DFT results

| formula | symmetry | functional | average DOS within approximately ±0.2 eV of the Fermi level [states/eV per atom] |
|---|---|---|---|
| monoclinic Co3Ru2Si5 | C2/m, No. 12 | DFT (r2SCAN) | 0.271 |